| Crystal | Space group | Case | Method | Result |
|---|---|---|---|---|
| C8H5IN4 | P-1, triclinic | under 3 GPa pressure | HSE06+D3(BJ) | calculated band gap 3.31 eV |
| ScZrNi4Al2 | P-6m2, hexagonal | - | r2SCAN | volume per atom 14.4 Å^3/atom |
| SnPtS3Te | P3m1 | +0.8% uniaxial strain along [11-20] | vdW-DF3-opt1 | density of electronic states g(E) within roughly 0.2 eV on either side of the Fermi level 0.256 states/eV per atom |
| HfTaS3Se | Cm, monoclinic | - | HSE06+D3(BJ) | density of electronic states g(E) within roughly 0.2 eV on either side of the Fermi level 0.249 states/eV per atom |
| Cs5AuO2Se | P4/mmm | - | LAK | formation energy -1.24 eV atom⁻¹ |
| Hf7In | Cmmm | at 3 GPa | r2SCAN | calculated band gap 0.00 eV |
| Ti4MoGeSi2 | Imm2, orthorhombic | (001) plane strained biaxially by -2.4% | HISS | volume per atom 14.5 Å^3/atom |
| C12H10Br2CdN2O4 | P-1, triclinic | using the C12H10Cl2CdN2O4 cell parameters | rVV10 | electron effective mass 5.27 mₑ |
| LuCoGaO4 | Cm, monoclinic | under 12 GPa pressure | CHGNet 0.3.0 (machine-learned potential) | volume per atom 11.3 Å^3/atom |
| In4AlP3As2 | Imm2, orthorhombic | - | r2SCAN | B_0 68 GPa |
| C14 PuOs2 | - | sheared by +0.75% between the [1-100] and [11-20] axes | PBEsol | net magnetic moment μ 1.47 μB per atom |
| NbSnPtSe6 | R3, rhombohedral | - | r2SCAN+rVV10 | volume per atom 24.5 Å^3/atom |
| AgSn2Sb | Imma, orthorhombic | - | PET-MAD-S 1.6 (machine-learned potential) | S-wave velocity of the polycrystalline material 1.509 km/s; Debye characteristic temperature from elastic data 170.2 K |
| La2FeIr4Sn3 | P-4m2, tetragonal | using the La2FeIr4Ge3 cell parameters | PBEsol | net magnetic moment μ 0.23 μB per atom |
| Bi3SbV4O16 | P2, monoclinic | - | revM06 | calculated min. direct gap 4.861 eV |
| BaScTi2O6 | P4/mmm | on the lattice of BaLaTi2O6 | r2SCAN | density of electronic states g(E) within roughly 0.2 eV on either side of the Fermi level 0.439 states/eV per atom |